First-principles data

Task: estimate the ωB97M-V with measured sublimation enthalpies and rev-vdW-DF2's formation energy of the solid result for the reaction 3 Al(CH3)3(g) + NiCl2(g) → NiAl(s) + 2 Al(CH3)2Cl(g) + 5 CH3(g) (remark: this method missed its lab check).
Answer: reaction enthalpy ΔH at T = 298 K 3.82 eV

Task: estimate the rev-vdW-DF2//r²SCAN+rVV10 result for the reaction O-H* + Ge2H6 → O-GeH3* + GeH4 on amorphous Si<sub>2</sub>N<sub>2</sub>O surface model with NH<sub>2</sub>, OH and NH groups at respective areal densities of 1.7, 3.4 and 3.4 nm⁻² (surface cell area 1.18 nm²) (remark: r2SCAN+rVV10 missed its lab check on barriers; a lower path may exist; its edge-sharing tetrahedra may be unusually reactive; one patch of a glass that a learned potential made; the saddle may be that of another motion; the slab has a lower form).
Answer: E<sub>TS</sub> − E<sub>IS</sub>, with the adsorbed state as initial state (IS) 1.66 eV and E<sub>TS</sub> relative to the separated reactants 1.25 eV

Task: estimate the RPBE ΔSCF on r²SCAN+rVV10 geometries result for a surface Co atom (bonded to 7 Si, and to Si of the adsorbate; 0.5 Å below the adsorbate-free surface's top heavy atom) beside reacted SiH3(NEt2) (split into C4H12NSi (on Co and Si) and H (on Co and Si)) on adsorbate-free (111) surface of CoSi<sub>2</sub> with Si/Co/Si as its top three atomic layers (at a coverage of 0.91/nm²) (remark: its lab check passed, but had no case like this; other products may be lower).
Answer: XPS chemical shift of Co 2p3/2 from the substrate component 0.20 eV

Task: estimate the scalar-relativistic ωB97M-V result for an isolated pair of neutral Pd and Tl atoms (lowest electronic state found, spin-unrestricted) (remark: unlike r2SCAN's).
Answer: twice the total spin projection (2S_z) at 0.5 Å 3

Task: estimate the transition-state theory on optB88-vdW//r²SCAN+rVV10 result for the reaction C-H* + RuO4 → C-(RuO4·H)* at a full inhibitor layer of HCOOH (bound by HCOOH + OH* → CHO2* + H2O; 1.4 per nm²), less one molecule per cell, on SiOCH, modeled as methylated amorphous SiO<sub>2</sub> with 2.8 Si-CH<sub>3</sub> and 1.4 OH per nm² (1.45 nm² supercell, gas pressure 10 Pa) (remark: not checked against measurements; one patch of a glass that a learned potential made; the slab may have a lower form; with estimated vibrations).
Answer: log10(k/s⁻¹) from the adsorbed state at 250 °C -0.2

Task: estimate the PBEsol result for the (41-54) twin in WC-type TaN (remark: not checked against measurements; a lower structure may exist).
Answer: grain boundary energy 3.470 J m⁻²

Q: What does r²SCAN give for Ca-doped tetragonal (P42/nmc) ZrO<sub>2</sub> with Ca on 3.12% of cation sites and compensating vacancies on 1.56% of O sites (epitaxially strained to the (001) plane of the polar phase at 0% biaxial strain, in its own lowest-energy orientation, single Zr<sub>31</sub>CaO<sub>63</sub> SQS) (remark: the same calculation in r2SCAN+rVV10 missed its lab check)?
A: The mean static dielectric constant at fixed strain is 58.7, the static ε<sub>zz</sub> at fixed strain, z along the film normal and the fourfold axis normal to z is 79.7, the ε<sub>min</sub>^S (static, smallest principal value) is 19.2, the intermediate principal static κ at fixed strain is 71.2 and the highest principal component of the static clamped-strain permittivity is 85.7.

Task: estimate the HISS result for O interstitial in amorphous Ga<sub>2</sub>O<sub>3</sub> (peroxo species when q = 0, r(O–Ga) = 1.97, 2.01 Å and, for the partner atom, r(O′–Ga) = 1.88, 2.12 Å) (remark: a learned potential made the glass; not checked against measurements, and a related check on crystals missed; one site in one model).
Answer: E<sub>c</sub> − ε(0/2−) 2.33 eV and ε(0/2−) − E<sub>v</sub> 2.40 eV

Task: estimate the r²SCAN result for a free-standing 1.24 nm diameter [110] nanowire of Ir [Fm-3m] (23 atoms per repeat, 300 K, current along the wire, by projection on atomic spheres) (remark: magnetic here, unlike the bulk, perhaps spuriously; functionals differ widely on its moments; its moments gain little, and may vanish with more k-points; a lower magnetic state may have been missed).
Answer: ballistic conductance fraction at undercoordinated sites 66.0 %

Task: estimate the transition-state theory on PBE0-D3(BJ) result for the gas-phase reaction Sn(iPr)(NMe2)3 → SnH(iPr)(NMe2)2 + MeN=CH2 (remark: not checked against measurements).
Answer: log10(k∞/s⁻¹) at 200 °C -12.5, log10(k∞/s⁻¹) at 300 °C -7.9 and log10(k∞/s⁻¹) at 400 °C -4.7

Task: estimate the r²SCAN result for Er-doped polar orthorhombic Hf<sub>0.5</sub>Zr<sub>0.5</sub>O<sub>2</sub> (Pca2₁) with Er on 12.5% of cation sites and charge-compensating vacancies on 3.12% of O sites (stress-free, one Hf<sub>14</sub>Zr<sub>14</sub>Er<sub>4</sub>O<sub>62</sub> SQS, monodomain, 1 = long axis, 3 = polarization direction with fluorite as the nonpolar reference) (remark: not checked against measurements; functionals disagree widely).
Answer: d33 piezoelectric coefficient -0.6 pm/V and d33,f piezo coefficient of a clamped thin film (c-axis direction) -1.23 pm/V

Q: What does transition-state theory on r²SCAN+rVV10 give for Si2Cl6 adsorbed on a full inhibitor layer of (dimethylamino)trimethylsilane (bound by SiMe3(NMe2) → SiC5H14N* + ½ H2; 2.0 per nm²) on bare (110) face of tungsten (1.48 nm² supercell, gas pressure 10 Pa) (remark: not checked against measurements; it binds more strongly between the inhibitors; with estimated vibrations)?
A: The log10(equilibrium coverage) of the molecularly adsorbed species at 400 °C, as a fraction of sites and with reactions neglected is -10.3.

Task: estimate the r²SCAN+rVV10 result for the band of the O-H stretch of weakly hydrogen-bonded OH bonded to three La (one mode per cell) on hydroxylated hexagonal La2O3(0001), with 10.0 OH per nm² (1.2 nm² cell) (remark: not checked against measurements; one of several forms of this termination).
Answer: infrared intensity I<sub>⊥</sub> (per cell, field perpendicular to the surface plane) 6.2 km/mol

Task: estimate the r²SCAN ΔSCF on r²SCAN+rVV10 geometries result for a surface Ru atom (bonded to 6 Al and 4 Ru, and to Br of the adsorbate; 0.1 Å above the adsorbate-free surface's top heavy atom) beside intact adsorbed HBr on pristine RuAl(110) (at a coverage of 1.00/nm²) (remark: its lab check passed, but had no case like this; its calibration, in a metal, may not carry over; at best metastable, as a reacted form is lower).
Answer: binding energy of the Ru 3d5/2 photoemission line (zero at the Fermi level, calibrated using one measured line) 278.74 eV

Q: What does r²SCAN give for Sn at the Σ13 (510) symmetric tilt grain boundary about [001] in bcc Mo (solute replacing Mo at 2.2 Å from the GB plane, coverage of 1 atom per 0.76 nm²) (remark: this method missed its lab check)?
A: The solute binding energy relative to a substitutional site in bulk Mo, negative if bound is -0.69 eV.

Task: estimate the optB88-vdW//rev-vdW-DF2 result for CF<sub>2</sub>O on Ru(0001) (remark: the same calculation in rev-vdW-DF2 missed its lab check; some starts fell apart, so it may be short-lived).
Answer: adsorption energy, with more negative values meaning stronger binding -0.91 eV and energy of formation from H<sub>2</sub>O(g), CH<sub>4</sub>(g), HF(g) and H<sub>2</sub>(g) 1.77 eV

Q: What does r²SCAN give for an O atom (neighbours Zn at 1.87 Å (which has 4 O), Zn at 1.89 Å (4 O), In at 2.12 Å (5 O); 2.62 Å from the defect) at interstitial H (charge 0; as H on metal; nearest metals Zn at 1.7 Å, In at 2.4 Å, Zn at 2.7 Å, Zn at 3.0 Å and Zn at 3.8 Å) in low-density a-InGaZnO<sub>4</sub> model with ρ = 5.53 g·cm⁻³ (remark: a learned potential made the glass; the structure isn't a minimum in HSE06; this form is never the stable one in HSE06)?
A: The s-channel spin population in the atom's projector augmented-wave sphere is 0.004 electrons and the p-orbital spin population in the atom's PAW sphere is 0.128 electrons.

Task: estimate the RPBE on r²SCAN geometries result for Al at an W site in a-WSi<sub>2</sub> (site average) (remark: not checked against measurements; a learned potential made the glass; some hops differ from the host atom's; sites were chosen for an easy hop of the host's atom).
Answer: binding energy with an adjacent tungsten vacancy, positive when binding is favorable 0.05 eV and vacancy-mechanism activation energy referenced to W self-diffusion, ΔE<sub>m</sub> − E<sub>b</sub> with E<sub>b</sub> positive for attraction -1.32 eV

Q: What does r²SCAN ΔSCF on r²SCAN+rVV10 geometries give for a Ta atom (in Cl3H2NTa; bonded to N and 3 Cl, and to N of the surface) of the adsorbed product of the step N-TaCl4* + NH3 → N-TaCl3(NH2)* + HCl (earlier: TaCl5 binds at N-H and loses Cl as HCl) on (0001)-oriented β-Si<sub>3</sub>N<sub>4</sub> with surface concentrations of 6.0 × 10¹⁴ NH<sub>2</sub>/cm² and 6.0 × 10¹⁴ NH/cm² (at a coverage of 0.67/nm²) (remark: not checked against measurements; the product may have lower forms; less sure for a transition metal in a compound)?
A: The Ta 4f7/2 CLS relative to Ta coordinated to 5 Cl in an isolated TaCl<sub>5</sub> molecule is -4.67 eV, the Ta 4f7/2 XPS shift due to initial-state effects, relative to Ta with 5 bonded Cl neighbors in TaCl<sub>5</sub> vapor is -3.68 eV and the Ta 4f7/2 final-state shift (screening part only) vs. Ta bonded to 5 Cl in TaCl<sub>5</sub>(g) is -0.99 eV.

Q: What does B3LYP-D4/C-PCM give for the first intermediate in the aqueous cleavage of the Si-N bond of Si(OH)3-NH2 (a cluster model of silicon nitride) by F⁻ (4 further explicit waters, etchant at 1 mol/L, associative path; at this point: adduct)?
A: The Si–N distance to the leaving group is 1.752 angstrom, the d(Si–F) of the new bond is 1.802 angstrom and the angle between the newly formed bond and the leaving-group bond is 88 °.

Q: What does r²SCAN give for amorphous In-Ga-O (In:Ga = 1:1) (remark: a learned potential made the glass)?
A: The fraction of Ga atoms with coordination number 4 is 60 %, the fraction of Ga atoms with coordination number 5 is 37 % and the fraction of Ga atoms with coordination number 6 is 3 %.

Task: estimate the r²SCAN on r²SCAN+rVV10 geometries result for the reaction Si-CH3 + H2 → Si-H + CH4 of one molecule with one Si-CH3 bond in methyl-terminated OSG (SiCOH) with Me/Si ≈ 0.33 (Si<sub>30</sub>C<sub>10</sub>O<sub>55</sub>H<sub>30</sub> cell) (mean from a sample of 3 typical bonds) (remark: barely checked against measurements; the glass is a bond-switching model; probably about 0.2 eV too low, to judge by coupled cluster on molecules).
Answer: energy of the transition state with respect to the separated reactants (free molecule and glass) 3.01 eV and activation energy E<sub>a</sub> from the lowest-energy pre-reaction state at the bond 2.97 eV

Task: estimate the B2GP-PLYP-D3(BJ)//ωB97X-D3(BJ) result for the gas-phase dissociative ionization e⁻ + SiCl(NMe2)2 → Si(NMe2)2 + Cl⁺ + 2 e⁻ (remark: not checked against measurements).
Answer: thermodynamic energy threshold E<sub>thr</sub> at 0 K 15.78 eV

Q: What does r²SCAN+rVV10 give for a free-standing (011) film of 8 cation layers cut from monoclinic (P21/c) ZrO2 (with 1 HF taken up on each face per 38 Å² cell) (remark: not checked against measurements; sensitive to the arrangement of H)?
A: The size of the vacuum-level shift from one face to the other is 0.00 eV and the IP − IP_bare (each from the bulk valence band edge and averaged over both faces) is 1.29 eV.

Task: estimate the r²SCAN-D4//ωB97X-D3(BJ) result for the gas-phase dissociative electron attachment e⁻ + AsCl2(SMe) → AsCl(SMe) + Cl⁻ (remark: not checked against measurements).
Answer: thermodynamic energy threshold E<sub>thr</sub> at 0 K -0.39 eV

Q: What does ωB97M-V//ωB97X-D3(BJ) give for the gas-phase dissociation MeCpH⁺ → C6H7⁺ (SMILES [CH2]C1=CC=CC1) + H (parent molecule: 1-methylcyclopentadiene) (remark: not checked against measurements)?
A: The dissociation energy D_0 is 2.53 eV.

Q: What does r²SCAN-D4//ωB97X-D3(BJ) give for gaseous GeHMe (name: hydrido(methyl)germanium) (remark: not checked against measurements)?
A: The vertical ionization energy is 8.68 eV, the adiabatic IP is 8.27 eV, the vertical electron affinity (VEA) is 0.87 eV, the adiabatic electron affinity is 0.95 eV and the vertical photodetachment energy of the anion is 0.97 eV.

Task: estimate the HSE06 result for carbon on a lattice site complexed with a hydrogen interstitial in silicon-I (total magnetization (μB): 1 for q = 0, 0 for q = -1) (remark: from an extrapolated curve; such barriers missed their lab check, and real ones can be far lower).
Answer: classical hole capture barrier at charge -1 from the configuration coordinate diagram 1.37 eV

Q: What does rev-vdW-DF2 give for WCl<sub>6</sub> adsorbate on a clean TiN(100) substrate (coverage 0.86 per nm², reacted: split into WCl4 (on N and Ti) and 2 × Cl (on Ti), 2 W-Cl bonds opened) (remark: the same calculation in r2SCAN+rVV10 missed its lab check; other products may be lower)?
A: The energy of reactive adsorption from the gas phase, negative for exothermic adsorption is -6.03 eV.

Q: What does HSE06 give for molybdenum substituting for boron in zincblende boron phosphide [#216] (remark: less sure for a partly filled d or f shell)?
A: The ε(+/0) − E<sub>v</sub> is 0.75 eV, the E<sub>c</sub> − ε(+/0) is 1.21 eV, the ε(0/−) − E<sub>v</sub> is 1.41 eV and the E<sub>c</sub> − ε(0/−) is 0.55 eV.

Task: estimate the ωB97X-D3(BJ) result for the reactant complex of the gas-phase ligand exchange NbH3Cp2 + Al(CH3)3 → NbH2(CH3)Cp2 + AlH(CH3)2 (singlet).
Answer: S − ΣS(free reactants) at 298 K, 1 bar -175.1 J/(mol K), length of the additional Nb-Al bond between the two reactants 3.42 angstrom, Nb-Al MBO (additional reactant–reactant bond) 0.23 and sum of Hirshfeld charges on the atoms of the first reactant 0.30 e

Task: estimate the r²SCAN+rVV10//rev-vdW-DF2 result for BHOC(CF<sub>3</sub>)(CHC(CF<sub>3</sub>)(O))_ad → hfac_ad + BH_ad at the copper (111) surface (hfac: hexafluoroacetylacetonate) (remark: the same calculation in rev-vdW-DF2 missed its lab check).
Answer: barrier height from the adsorbed reactant to the transition state 1.40 eV